Computed values

WOCl4 adsorbed on Ru(0001), with a full layer of H in fcc hollows, coverage 0.99 per nm², intact by r2SCAN+rVV10 => deformation energy of the surface 0.00 eV, deformation energy of the adsorbate 0.01 eV, interaction energy (E_int) of the distorted fragments, adsorbate and surface -0.73 eV, adsorption energy contribution from nonlocal vdW correlation -0.52 eV, ΔZPE_ads 0.01 eV, highest harmonic ν̃ of the adsorbate 1062 1/cm
polar orthorhombic (Pca21) ZrO2 with Al on 6.25% of the cation sites, compensating vacancies on 1.56% of the O sites and uncompensated vacancies on 1.56% of the O sites, stress-free, one quasi-random Zr30Al2O62 cell by HSE06 (remark: not checked against measurements) => calculated energy gap (counting any defect levels) 2.18 eV
Cu(111) (clean surface), W atom (in C5O5W; bonded to 5 C, and to 3 Cu of the surface) of reacted W(CO)6 (split into C5O5W (on Cu) and CO (on Cu)), coverage 1.14 per nm² by r2SCAN ΔSCF on r2SCAN+rVV10 geometries (remark: its lab check passed, but had no case like this; its calibration, in a metal, may not carry over; other products may be lower; less sure for a transition metal in a compound) => BE(W 4f7/2) relative to the Fermi edge with single-line experimental calibration 31.21 eV
Si(100)-(2×1), with one Cl on each dimer atom, one impact of a neutral 5 eV H atom, incident along the normal, on a line that passes 1.91 Å from Si 1.2 Å below the top and 0.14 Å from Si 2.5 Å below the top, slab at 0 K, at the moment of the greatest force on the projectile by r²SCAN (remark: not checked against measurements; one trajectory, not a mean) => potential energy relative to the slab at rest and the projectile at infinity 4.77 eV
HCl adsorbate on a bare β-Mo2N(001) slab, coverage 0.69 per nm², intact by vdW-DF2 (remark: the same calculation in r2SCAN+rVV10 missed its lab check; the surface is metastable, as it has a lower form; at best metastable, as a reacted form is lower in r2SCAN+rVV10) => adsorption energy (negative if bound) -0.31 eV
wurtzite Zn0.67Mg0.33O with Na on 4.17% of the cation sites and compensating vacancies on 2.08% of the O sites, stress-free, one quasi-random Zn30Mg16Na2O47 cell, uniform polarization reversal through the layered hexagonal structure by HSE06 on r2SCAN+rVV10 geometries (remark: not checked against measurements) => ferroelectric switching energy barrier 57.3 meV per formula unit
the gas-phase dissociative ionization e⁻ + SiF2Cl2 → SiFCl2⁺ + F + 2 e⁻ by r2SCAN-D4//ωB97X-D3(BJ) (remark: not checked against measurements) => thermochemical threshold E_th(0 K) 14.86 eV
cubic Ir (Fm-3m), vacancy-mediated Co diffusion, on Ir's site, paired with a vacancy of Ir by RPBE on r2SCAN geometries => μ(Co) at the transition state 1.28 μ_B
amorphous In-Ga-Zn oxide (In:Ga:Zn = 5:1:3), O atom (of a hydroxyl; neighbours In at 2.09 Å (which has 6 O), In at 2.15 Å (6 O); H at 1.002 Å; 1.0 Å from the defect) at interstitial H (charge +1; as a hydroxyl; nearest metals In at 2.5 Å, In at 2.5 Å, In at 3.0 Å, In at 3.0 Å and In at 3.0 Å), 1 eV broadening, energy scale calibrated to ZnO's measured peak by r2SCAN with a full core hole (remark: such values missed their lab check; a learned potential made the glass) => oxygen K-edge XAS onset (0.25 Mb cross-section threshold) 532.85 eV, centroid energy of the O K-edge absorption spectrum between 528 and 548 eV 539.22 eV, O K-edge XAS peak position (1st of 3 peaks) 535.0 eV, energy of the 2nd of 3 peaks in the O K-edge XANES 537.5 eV, energy position of peak 3 of 3 in the O K-edge absorption spectrum 539.7 eV
reaction star-C4* → CCC* + C* on Al/Co-terminated CoAl(110), star-C4: three bare carbon atoms around a fourth by r2SCAN+rVV10//rev-vdW-DF2 (remark: not checked against measurements; the energy of spin polarization is rev-vdW-DF2's; the program warned about an electronic state; the slab's lower magnetic state isn't used) => ΔE of reaction with adsorbates at infinite separation -1.31 eV
amorphous multicomponent oxide with In, Ga and Zn cations in a mole ratio of 2:2:1, In atom (bonded to 6 O; 3.23 Å from the defect) at interstitial H (charge -1; as H on metal; nearest metals Zn at 1.8 Å, In at 1.8 Å, Ga at 2.5 Å, Ga at 3.1 Å and In at 3.2 Å) by HSE06 on r2SCAN geometries (remark: such values missed their lab check, which had only other elements; a learned potential made the glass; usually not the lowest form at this charge) => nuclear quadrupole interaction constant C_Q(¹¹⁵In) -397 MHz
one H2O molecule on free-standing monolayer 1H-MoS2 with two S vacancies, one in each face and as close as they can be, dissociated and chemisorbed by r2SCAN+rVV10 (remark: one such state, which may not be the lowest) => largest atomic shift in the 2D host lattice 0.15 Å, total magnetic moment μ_tot (spin contribution) 2 μ_B
zb-AlN supercell whose cation sublattice is 4.17% titanium and whose anion sublattice is 4.17% carbon, stress-free, one quasi-random Al46Ti2C2N46 cell by r2SCAN+rVV10 => cell volume per cation 21.05 Å^3
Mo(111) with one Mo atom 2.5 Å below the surface replaced by Ga by RPBE on rescaled rev-vdW-DF2 geometries (remark: the same calculation in rev-vdW-DF2 missed its lab check on pure metals) => E_form(Ga_Mo) with respect to GaH3(g) − 3/2 H2(g) and solid Mo -0.74 eV, segregation energy E_seg with respect to the same type of site at a depth of 5.2 Å (negative if this site is favoured) 0.05 eV
monoclinic InGaZnO4 (P2/m), Si(Ga)–F(i) center, Ga and Zn ordered in rows, charge +1, spin 1/2, about C1 symmetry, nucleus: O with 1 Ga at 1.82 Å and 1 Zn at 2.00 Å, with the most spin by r2SCAN on HSE06 geometries (remark: a lower, rearranged state exists; in a test radical the isotropic part was over 25% off the all-electron value) => a_iso(¹⁷O) -78.1 MHz, oxygen-17 anisotropic hyperfine constant b, defined by A∥ = a + 2b -92.5 MHz
bare TiN(100), reaction [C5H7O2]* + Ru(dmbd)(CO)3 → [C5H7O2]Ru(dmbd)(CO)2* + CO (Ru(dmbd)(CO)3 = tricarbonyl(2,3-dimethylbutadiene)ruthenium) at a full inhibitor layer of acetylacetone (enol) (bound by Hacac → C5H7O2* + ½ H2; 3.4 per nm²), 1.78 nm² cell by optB88-vdW//r2SCAN+rVV10 (remark: not checked against measurements; from a constrained structure, not a true saddle) => TS energy relative to separated reactants 4.83 eV
hydroxylated wurtzite ZnO(0001) (5.6 bridging OH/nm²), O atom (in C2H5O3Zn; bonded to O and Zn) of the adsorbed product of the step O-ZnEt* + O3 → O-Zn(OOOEt)* (earlier: ZnEt2 binds at O-H and loses Et as C2H6), coverage 0.92 per nm² by HSE06 ΔSCF on r2SCAN+rVV10 geometries (remark: its lab check passed, but had no case like this; the slab has an unscreened polarization field; the slab's own field lowers the top's lines by roughly 0.2 eV against the substrate's; the product may have lower forms) => O 1s core-level binding energy (CLBE, from the surface's pre-adsorption vacuum level, aligned to one measured peak) 535.14 eV, O 1s binding energy shift relative to the substrate peak 2.02 eV
gas-phase dissociative attachment (e + Co(O2CH) → O2CH + Co⁻) by r2SCAN-D4//ωB97X-D3(BJ) (remark: not checked against measurements) => thermochemical threshold E_th(0 K) 2.76 eV
(11-25) twin interface in WC-type MoP by r²SCAN => shortest Mo–Mo interatomic distance 2.60 Å, shortest Mo–P interatomic distance 2.32 Å, shortest P–P interatomic distance 2.85 Å
wurtzite-type GaN containing Hf at 6.25% of cation sites and charge-balancing cation vacancies at 2.08% of cation sites, stress-free, one quasi-random Ga44Hf3N48 cell, uniform polarization reversal through the layered hexagonal structure by PBEsol (remark: not checked against measurements) => ferroelectric switching energy barrier 361.9 meV per formula unit, energy offset of the reversed-polarization state from the starting state, without dopant migration 2.0 meV per formula unit, P_s = ΔP/2 along the c axis 127.8 μC/cm²
clean C54-TiSi2(001), O atom (bonded to Si and Ti of the surface; one of 2 alike) of reacted O3 (split into 3 × O (on Si and Ti)), coverage 0.64 per nm² by r2SCAN ΔSCF on r2SCAN+rVV10 geometries (remark: not checked against measurements; the thin slab distorts; the surface is metastable, as it has a lower form; other products may be lower) => O 1s binding energy shift relative to O bonded to O in gas-phase O3, after adding the work function of the adsorbate-free surface -7.77 eV, O 1s XPS shift, initial-state part (ref. O bonded to O in O3 gas, Φ of adsorbate-free surface added) -3.97 eV, core-hole screening component of the O 1s XPS shift relative to O-bonded O in gaseous O3 after adding the work function of the surface without the adsorbate -3.80 eV
Ba-doped SrTiO3 perovskite (3 Ba replacing Sr per 4 f.u.), lowest arrangement found, (001) film at 0% biaxial strain, space group Pm, pseudocubic axes a ≤ b, single domain at 0 K and fixed strain by PBEsol (remark: the same calculation in r2SCAN+rVV10 missed its lab check; for one orientation of the dopants; seems to include a switch that may be irreversible; the cell is polar, so this may be a frozen ferroelectric's response; r2SCAN+rVV10 missed a lab check of how strain shifts anatase's soft mode; omits the quantum motion that keeps real SrTiO3 non-polar) => induced out-of-plane polarisation at a field of 1 MV/cm, in the softer sense 43.92 μC/cm², energy stored per unit volume at a through-thickness field of 1 MV/cm of the softer polarity 3.77 J/cm³
contact between two silicon-terminated (111) faces of fluorite-phase CoSi2 with 8.2 oxygen atoms per square nanometer in between, listed from the bottom up, close-packed rows parallel, the two leads aligned by PBEsol (remark: the same calculation in r2SCAN missed its lab check; an idealized interface; the parted faces rebuild; a lower structure may exist) => minimum work of separation 1.88 J/m²
non-crystalline Ga2O3, Ga atom (bonded to 5 O; 2.83 Å from the defect) at interstitial H (charge -1; as H on metal; nearest metals Ga at 1.6 Å, Ga at 2.5 Å, Ga at 2.6 Å, Ga at 2.8 Å and Ga at 3.7 Å) by LAK on r2SCAN geometries (remark: such values missed their lab check; a learned potential made the glass; usually not the lowest form at this charge; includes a lasting rearrangement of the glass; the sign means little, as η is near 1) => ⁷¹Ga NMR quadrupolar coupling parameter C_Q 19.8 MHz